Ba$_3$Sn$_2$Te$_7$ (space group I4/mmm) was studied in MACE-MPA-0 (machine-learned potential), where its cell volume per atom equals 39 Å³/atom. Within PBEsol, RuCuGa (space group I4mm) is found to have an average DOS within approximately ±0.2 eV of the Fermi level of 0.959 states/eV per atom and a ⟨v$_F$⟩ of 2.984 10⁵ m/s. Within LDA, PrN (space group Fm-3m) (+1% biaxial strain in the (001) plane) is found to have a magnetization M of 0.9 μB per atom. Within WC, a sheet of tin disulfide (SnS$_2$) (ε = +1.6% along the shortest lattice translation, zero transverse strain) is found to have an ionisation energy of 6.8 eV.